First-principles data

Compound	Space group	System	experiment	Theory	Remark	Result
Pb<sub>3</sub>SSe<sub>2</sub>	C2/c	-	-	r2SCAN	-	unit cell dimension a 7.482 Å; b 12.97 Å; c-axis lattice parameter 7.484 Å; crystallographic density D<sub>x</sub> 7.872 g/cc; mean nearest-neighbour distance 3.018 Å; angle between the a and c axes of the conventional cell 109.5 degrees
Pt<sub>3</sub>Rh	I4/mmm	rhodium-site iridium, 1 in 8	-	r2SCAN	-	DOS within ~0.4 eV of E<sub>F</sub> 1.528 states/eV per atom
zinc-blende InSb	F-43m	indium-site ruthenium, 1 in 16	-	PBEsol	doubtful: the moment doesn't fit the electron count, so bands are partly filled on this k-mesh	total spin moment per cell 0.750 Bohr magnetons; maximum local spin moment 0.305 Bohr magnetons
Zn<sub>2</sub>Ca<sub>2</sub>SrSi<sub>2</sub>	R-3m	(11-20) surface plane, 4.2 Å film	-	r2SCAN	-	surface formation energy 0.90 J m⁻²
AlCu<sub>3</sub>Ni	R3m	-	-	PBEsol	doubtful	spin polarization near E<sub>F</sub> -6.92 %
CoMnTiGe	F-43m	(110) surface plane, 4.1 Å film	-	r2SCAN	doubtful	magnetic moment 0.89 μB/atom
epsilon-Mn<sub>4</sub>N	-	manganese-site silver (12-fold site), 1 in 32	-	PBEsol	doubtful: the result may have an error that comes from the set-up or the analysis	spin polarization near E<sub>F</sub> -27.88 %; total spin moment per cell 2.296 Bohr magnetons
V3Rh2	Fmmm	-	-	vdW-DF	-	DOS within ~0.4 eV of E<sub>F</sub> 1.119 states/eV per atom
UOSe	P4/nmm	-	a = 3.904, c = 6.979 Å (PbFCl type)	PBEsol	-	unit cell dimension a 3.812 Å; c-axis lattice parameter 6.955 Å
PdFe<sub>4</sub>Hf	F-43m	neutral hafnium on the palladium site, 24-atom cell	-	PBEsol	-	DOS within ~0.4 eV of E<sub>F</sub> 1.002 states/eV per atom; spin polarization near E<sub>F</sub> -17.08 %; total spin moment per cell 26.71 Bohr magnetons; maximum local spin moment 1.876 Bohr magnetons
Ir<sub>5</sub>Mg<sub>2</sub>B<sub>2</sub>As	P4/mbm	boron-site gallium, 1 in 12	-	r2SCAN+SOC	-	DOS within ~0.4 eV of E<sub>F</sub> 0.277 states/eV per atom
Bi<sub>2</sub>SnBa<sub>2</sub>	P4/mbm	(100) surface plane, 12.6 Å film	-	r2SCAN+SOC	-	work function 2.78 eV
LaScNiS3	P21/m	neutral Ni vacancy, 24-atom cell	-	HSE06	doubtful	total spin moment per cell 0.500 Bohr magnetons; maximum local spin moment 0.298 Bohr magnetons
Cu<sub>2</sub>La<sub>2</sub>O<sub>5</sub>	Pbam	copper-site cadmium, 1 in 8	-	r2SCAN+rVV10	doubtful: the cells may be in different spin or electronic states, so their differences needn't come from the stated change	ΔE<sub>sub</sub> 0.23 eV
AlCu<sub>2</sub>Ti	Fm-3m	copper-site tantalum, 1 in 16	-	r2SCAN	-	ΔE<sub>sub</sub> 1.54 eV
Ga<sub>2</sub>Ni<sub>4</sub>Y<sub>2</sub>Sr	C2/m	(001) surface plane, 7.8 Å film	-	LDA	doubtful	DOS within ~0.2 eV of E<sub>F</sub> 0.657 states/eV per atom